Simulation summary

Within r2SCAN, As on N's site in wurtzite AlN in P63mc (charge +2, 2 unpaired electrons) (remark: rough, as its electronic state depends on the k-points) is found to have an As off-centering distance d_off of 0.20 Å.

As on O's site in alpha-Al2O3 in R-3c (charge -1) was studied in r2SCAN, where its As off-centering distance d_off equals 0.15 Å.